Computed values

Ir1 Mg1 in Pm-3m by r2SCAN => E_form -0.29 eV/atom
Fe2 Se4 Si1 in I-42m by r2SCAN => E_form -0.33 eV/atom
Fe2 Li1 Ni1 O4 in P-1 by r2SCAN+U => E_form -1.62 eV/atom
Rb7CuF9 in P4/mmm by r2SCAN => E_form -2.72 eV/atom